Within HISS, the tetragonal Mg2La3In(110) surface [P4/mmm, tetragonal] (11.0 Å film) is found to have a work function of 3.22 eV.
the hexagonal Ni3In2(10-11) surface [P6_3/mmc, hexagonal] (8.5 Å film) was studied in r²SCAN, where its work function equals 4.42 eV.
Within r²SCAN, the tetragonal ScZrRuGa(110) surface [P4mm, tetragonal] (9.2 Å film) is found to have a work function of 4.17 eV.
Within HSE06, the hexagonal Sc2Fe3Al(10-10) surface [P6_3/mmc, hexagonal] (8.6 Å film) (remark: doubtful) is found to have a work function of 3.35 eV.
A (001) thin film of VRh (about 13 Å thick (on the ordered crystal's own axes), with Pd for the outermost Rh) was studied in PBEsol, where its work function equals 4.95 eV.
Within r²SCAN+D3(BJ)-ATM+SOC, the (010) surface of ZrPd2Si2 [Cmc21] (5.6 Å film) is found to have a work function of 4.19 eV.
the tetragonal TiPd4(110) surface [I4/m, tetragonal] (13.1 Å film) was studied in HSE06, where its work function equals 4.23 eV.
Within HSE06, the monoclinic Pt7Ag5(001) surface [C2/m, monoclinic] (20.6 Å film) is found to have a work function of 5.20 eV.
the tetragonal BaZnAlSi2(100) surface [I-4m2, tetragonal] (6.7 Å film) was studied in MS0, where its work function equals 3.35 eV.
The (010) surface of PtSeTe [P21/m] (7.8 Å film) was studied in HSE06, where its work function equals 5.21 eV.
the tetragonal Pt5Al(101) surface [P4/mmm, tetragonal] (10.8 Å film) was studied in LDA+SOC, where its work function equals 5.56 eV.
Within v2-sregTM, the (110) surface of RhNiCuZn [F-43m] (10.2 Å film) is found to have a work function of 4.97 eV.
Within r²SCAN, the orthorhombic Nb2WRuO8(010) surface [Cmmm, orthorhombic] (6.9 Å film) is found to have a work function of 4.85 eV.
the tetragonal Fe2ZnAl(100) surface [I-4m2, tetragonal] (7.2 Å film) was studied in vdW-DF2, where its work function equals 4.15 eV.
Experimentally, FeB (Pnma) has a work function of 3.6 eV. Within PBEsol, the β-iron monoboride(001) surface (4.0 Å film) is found to have a work function of 4.87 eV.
the tetragonal CoAg3Zn4(110) surface [P4/mmm, tetragonal] (10.1 Å film) was studied in PBEsol, where its work function equals 4.55 eV.
Within PBEsol, the tetragonal RuAl2(001) surface [I4/mmm, tetragonal] (4.2 Å film) is found to have a work function of 3.46 eV.
Within PBEsol, a (10-10) thin film of ScRuIn (about 11 Å thick (on the ordered crystal's own axes), with Cd for the outermost In) is found to have a work function of 4.13 eV.
the tetragonal ZrWO4(110) surface [I4_1/amd, tetragonal] (3.5 Å film) was studied in r²SCAN, where its work function equals 3.37 eV.
Within PBEsol, the (11-20) surface of CuPt-ordered InGaSb2 [R3m] (6.7 Å film) is found to have a work function of 4.62 eV.
Within r²SCAN, the orthorhombic SrCo2Ga5(100) surface [Immm, orthorhombic] (9.9 Å film) is found to have a work function of 4.02 eV.
Within HISS+SOC, the (110) surface of Ca2AuGa [P4/mmm] (10.1 Å film) is found to have a work function of 2.96 eV.
The (110) surface of NbW5Mo4 [P4/mmm] (6.7 Å film) was studied in HSE06, where its work function equals 4.82 eV.
Within rVV10, Te substituting for Se in a sheet of Ta2BSe2 (1 in 14) (remark: doubtful) is found to have a work function of 5.24 eV.
Within r²SCAN, the (100) surface of LaRuCoB2 [I-4m2] (11.3 Å film) is found to have a work function of 4.07 eV.
Within r²SCAN+rVV10, the (001) surface of CrNi2 [I4/mmm] (21.3 Å film) is found to have a work function of 4.51 eV.
The (110) surface of MnCo4Ga5 [P4/mmm] (7.9 Å film) was studied in LDA, where its work function equals 4.91 eV.
Within r²SCAN+rVV10, the rhombohedral Co2CuSn4(10-11) surface [R-3m, rhombohedral] (3.5 Å film) is found to have a work function of 4.38 eV.
the tetragonal Ti3Nb2(001) surface [I4/mmm, tetragonal] (14.5 Å film) was studied in HSE06, where its work function equals 3.35 eV.
Within HSE12, the (10-10) surface of Mg2Ga [R32] (7.7 Å film) is found to have a work function of 3.38 eV.
The (010) surface of YNiGa [Pnma] (6.4 Å film) was studied in r²SCAN, where its work function equals 3.87 eV.
the hexagonal Ti6ZnAs2(10-10) surface [P-62m, hexagonal] (11.9 Å film) was studied in HSE06, where its work function equals 3.71 eV.